CsMnC3N3 (Fm-3m), -0.75% uniaxial strain along [111] by PBEsol -> DOS near EF (about ±0.4 eV) 0.233 states/eV per atom, spin polarisation near the Fermi level -90.28 %, highest spin moment of any atom 1.443 Bohr magnetons, E_strained − E_unstrained 0.068 meV per atom, uniaxial stress σ (positive in tension) -0.186 GPa
InFeTa2O8 (Cm) by PBEsol -> net spin moment 0.42 μ_B/atom
Au3SbO4 (P-43n) by MACE-MPA-0 (machine-learned potential) (remark: without LO-TO splitting) -> ω_max(Γ) 539 cm^-1
GeAs4STe6 (P-3m1) by SCAN+rVV10 -> computed min. direct gap 0.461 eV